Zr5Hg2In(100) slab (I4/mmm)
functional: r2SCAN
surface energy: 1.51 J/m2

Bi8CuGa16S31 (P1)
functional: r2SCAN
density: 4.58 g/cm³
energy above competing phases: 56 meV/atom
cohesive energy: 3.49 eV/atom